DFT results

According to r2SCAN+rVV10, GdMgPtPb [F-43m] has a largest atomic moment of 7.13 μB, a magnetisation of 0.00 T, a size of the spin polarisation at Fermi level of 0.0 % and a lead of parallel spins over the best other order of -24.7 meV per magnetic atom.